DFT (r2SCAN) gives Pb6 S5 Se1 (C2/m) ((001) in-plane biaxial strain of -1.5%) a first-shell Pb bond distance (max.) of 3.041 Å and a lattice strain perpendicular to the (001) planes of 1.322 %.